Cr3NbS8 in R-3m | r2SCAN + spin-orbit coupling | magnetic anisotropy constant 0.0032 MJ/m³ | magnetic anisotropy energy 0.0015 meV per magnetic atom
La3MnFeS7 in P63 | r2SCAN + spin-orbit coupling | magnetic anisotropy constant -0.032 MJ/m³ | magnetic anisotropy energy -0.027 meV per magnetic atom
HfNbMn in Imma, No. 74 | r2SCAN + spin-orbit coupling | magnetic anisotropy constant 1.39 MJ/m³ | magnetic anisotropy energy 0.46 meV per magnetic atom
CrNi2Cu in P4/mmm, No. 123 | r2SCAN + spin-orbit coupling | magnetic anisotropy constant 0.49 MJ/m³ | magnetic anisotropy energy 0.14 meV per magnetic atom
CuFe2S4 in R3m, No. 160 | r2SCAN + spin-orbit coupling | magnetic anisotropy constant 0.18 MJ/m³ | magnetic anisotropy energy 0.063 meV per magnetic atom
ScMn6Ge6 in P6/mmm, No. 191 | r2SCAN + spin-orbit coupling | magnetic anisotropy constant 0.072 MJ/m³ | magnetic anisotropy energy 0.014 meV per magnetic atom
HfFeRhGa in F-43m, No. 216 | r2SCAN + spin-orbit coupling | magnetic anisotropy constant 0.52 MJ/m³ | magnetic anisotropy energy 0.19 meV per magnetic atom
MgVO2 in Fd-3m, No. 227 | r2SCAN + spin-orbit coupling | magnetic anisotropy constant 0.067 MJ/m³ | magnetic anisotropy energy 0.016 meV per magnetic atom
Fe2Pd3Pt in Cmmm, No. 65 | r2SCAN + spin-orbit coupling | magnetic anisotropy constant 1.47 MJ/m³ | magnetic anisotropy energy 0.39 meV per magnetic atom | magnetic anisotropy field 3.4 T | magnetic hardness parameter 1.25 | bound on the energy product 234 kJ/m³
MnNi4 in I4/m, No. 87 | r2SCAN + spin-orbit coupling | magnetic anisotropy constant -0.58 MJ/m³ | magnetic anisotropy energy -0.040 meV per magnetic atom
SrCrN3 in Cmcm, No. 63 | r2SCAN + spin-orbit coupling | magnetic anisotropy constant 0.014 MJ/m³ | magnetic anisotropy energy 0.0059 meV per magnetic atom
NiRh2Ir3 in C2/c, No. 15 | r2SCAN + spin-orbit coupling | magnetic anisotropy constant 0.32 MJ/m³ | magnetic anisotropy energy 0.16 meV per magnetic atom | magnetic anisotropy field 3.2 T | magnetic hardness parameter 2.52 | bound on the energy product 13 kJ/m³
Pd4Pt in I4/m, No. 87 | r2SCAN + spin-orbit coupling | magnetic anisotropy constant -7.35 MJ/m³ | magnetic anisotropy energy -0.69 meV per magnetic atom
Ni2Rh3Ir in P4/mmm, No. 123 | r2SCAN + spin-orbit coupling | magnetic anisotropy constant 0.76 MJ/m³ | magnetic anisotropy energy 0.12 meV per magnetic atom
FeSc(AsO4)2 in I-4m2, No. 119 | r2SCAN + spin-orbit coupling | magnetic anisotropy constant 0.0086 MJ/m³ | magnetic anisotropy energy 0.0072 meV per magnetic atom
KFeCr2O7(O2) in P2_1/m, No. 11 | r2SCAN + spin-orbit coupling | magnetic anisotropy constant 0.078 MJ/m³ | magnetic anisotropy energy 0.096 meV per magnetic atom | magnetic anisotropy field 0.66 T | magnetic hardness parameter 1.05 | bound on the energy product 18 kJ/m³
Fe5Al in Cmmm, No. 65 | r2SCAN + spin-orbit coupling | magnetic anisotropy constant 0.39 MJ/m³ | magnetic anisotropy energy 0.035 meV per magnetic atom | magnetic anisotropy field 0.47 T | magnetic hardness parameter 0.34 | bound on the energy product 602 kJ/m³
NiRh4Pt5 in Pmmm, No. 47 | r2SCAN + spin-orbit coupling | magnetic anisotropy constant 2.29 MJ/m³ | magnetic anisotropy energy 0.68 meV per magnetic atom
Fe5Rh in P4/mmm | r2SCAN + spin-orbit coupling | magnetic anisotropy constant 0.036 MJ/m³ | magnetic anisotropy energy 0.0033 meV per magnetic atom
ZrMnRu2 in P4/mmm, No. 123 | r2SCAN + spin-orbit coupling | magnetic anisotropy constant -0.047 MJ/m³ | magnetic anisotropy energy -0.018 meV per magnetic atom
TiTa2Fe8Al in P3m1 | r2SCAN + spin-orbit coupling | magnetic anisotropy constant -1.00 MJ/m³ | magnetic anisotropy energy -0.12 meV per magnetic atom
Nb2Co2Zn in P4/mbm, No. 127 | r2SCAN + spin-orbit coupling | magnetic anisotropy constant 0.21 MJ/m³ | magnetic anisotropy energy 0.046 meV per magnetic atom
Bi2FeO(SeO3)2Cl3 in P2_1/m, No. 11 | r2SCAN + spin-orbit coupling | magnetic anisotropy constant 0.039 MJ/m³ | magnetic anisotropy energy 0.060 meV per magnetic atom
NbNi8Pt3 in P3m1, No. 156 | r2SCAN + spin-orbit coupling | magnetic anisotropy constant 2.07 MJ/m³ | magnetic anisotropy energy 0.24 meV per magnetic atom | magnetic anisotropy field 14 T | magnetic hardness parameter 4.29 | bound on the energy product 28 kJ/m³
LaCo5 in Imma, No. 74 | r2SCAN + spin-orbit coupling | magnetic anisotropy constant 1.18 MJ/m³ | magnetic anisotropy energy 0.13 meV per magnetic atom | magnetic anisotropy field 2.9 T | magnetic hardness parameter 1.19 | bound on the energy product 209 kJ/m³; vs lab value: LaCo5 (CaCu5 type, P6/mmm): magnetic anisotropy constant 6.3 MJ/m³
MoNi4Pt3 in Immm, No. 71 | r2SCAN + spin-orbit coupling | magnetic anisotropy constant 0.90 MJ/m³ | magnetic anisotropy energy 0.15 meV per magnetic atom | magnetic anisotropy field 6.4 T | magnetic hardness parameter 2.99 | bound on the energy product 25 kJ/m³
manaksite (KNaMnSi4O10) | r2SCAN + spin-orbit coupling | magnetic anisotropy constant 0.020 MJ/m³ | magnetic anisotropy energy 0.029 meV per magnetic atom
Ba3CoSn2O9 in P-3m1 | r2SCAN + spin-orbit coupling | magnetic anisotropy constant 0.072 MJ/m³ | magnetic anisotropy energy 0.092 meV per magnetic atom
Sc5MgCo4 in P4/mmm, No. 123 | r2SCAN + spin-orbit coupling | magnetic anisotropy constant -0.024 MJ/m³ | magnetic anisotropy energy -0.0064 meV per magnetic atom
Sc2CrRh9 in P4/mmm, No. 123 | r2SCAN + spin-orbit coupling | magnetic anisotropy constant -0.19 MJ/m³ | magnetic anisotropy energy -0.20 meV per magnetic atom
Cr5Se6S2 in P-3m1, No. 164 | r2SCAN + spin-orbit coupling | magnetic anisotropy constant 0.84 MJ/m³ | magnetic anisotropy energy 0.27 meV per magnetic atom | magnetic anisotropy field 5.7 T | magnetic hardness parameter 2.78 | bound on the energy product 27 kJ/m³
V2RhPd in P4/mmm, No. 123 | r2SCAN + spin-orbit coupling | magnetic anisotropy constant 0.40 MJ/m³ | magnetic anisotropy energy 0.068 meV per magnetic atom